First-principles data

| formula | space group | system | theory | remark | smallest-magnitude principal value of the ¹¹B hyperfine tensor [MHz] | principal ¹¹B hyperfine coupling constant with the second-largest absolute value [MHz] | principal ¹¹B hyperfine coupling constant with the largest absolute value [MHz] | core spin-polarisation contribution to the ¹¹B Fermi contact term [MHz] |
|---|---|---|---|---|---|---|---|---|
| h-BN | P63/mmc | interstitial H next to interstitial H, at the measured lattice, charge +1, spin 1/2, about Cs symmetry, nucleus: B with 3 N at 1.44 to 1.45 Å, 3.03 Å from the atom with the most spin, mean of 2 alike | HSE06 | this charge is never the stable one; in a test radical the isotropic part was over 25% off the all-electron value | -3.49 | -5.98 | -6.80 | 0.43 |